ScCuB (scandium copper boride) (space group No. 63); MS-B86bl; DOS within ~0.4 eV of EF 0.357 states/eV per atom
TiAg2Al9 (space group P4/mmm), neutral Al vacancy (site 1 of 4), 48-atom cell; DFT-PBEsol; DOS within ~0.4 eV of EF 0.403 states/eV per atom
D019 Mn3Ga (space group No. 194), substitutional iron impurity at the gallium site (Fe_Ga), 1 in 6; DFT (LDA) (remark: not the ground state); DOS within ~0.4 eV of EF 1.341 states/eV per atom; spin polarisation in the vicinity of the Fermi level -2.67 %; total spin moment per cell 58.17 Bohr magnetons; largest local magnetic moment (spin contribution) 3.159 Bohr magnetons
GeSi6C (space group No. 25), neutral carbon-site vacancy (V_C), 32-atom cell; EV93; DOS within ~0.4 eV of EF 0.161 states/eV per atom
intermetallic MnPd5Bi (space group No. 123), neutral palladium-site vacancy (V_Pd) (12-fold site), 28-atom cell; DFT (r2SCAN); DOS within ~0.4 eV of EF 0.412 states/eV per atom; spin polarisation in the vicinity of the Fermi level 6.55 %; total spin moment per cell 18.82 Bohr magnetons; largest local magnetic moment (spin contribution) 4.324 Bohr magnetons
intermetallic W2MoCo3 (space group No. 25); DFT (r2SCAN); DOS within ~0.4 eV of EF 1.099 states/eV per atom
In5Ga2Sn4 (space group C2/m), neutral Ga vacancy, 33-atom cell; hybrid DFT (HSE06); DOS within ~0.4 eV of EF 0.418 states/eV per atom
TaNbMo2S8 (tantalum niobium molybdenum sulfide) (space group No. 25), substitutional iron impurity at the niobium site (Fe_Nb), 1 in 4; rVV10; DOS within ~0.4 eV of EF 0.271 states/eV per atom
Cu2HgGeSe2Te2 (space group No. 5), substitutional indium impurity at the mercury site (In_Hg), 1 in 4; WC; DOS within ~0.4 eV of EF 0.191 states/eV per atom
Pt2Te3 (platinum telluride) (space group No. 12); hybrid DFT (HSE06); DOS within ~0.4 eV of EF 0.243 states/eV per atom
intermetallic PtAgBi6 (space group No. 148); vdW-DF3-opt1 (remark: doubtful); DOS within ~0.4 eV of EF 0.490 states/eV per atom
intermetallic AgCu4Zn8 (space group No. 12); DFT-PBEsol; DOS within ~0.4 eV of EF 0.203 states/eV per atom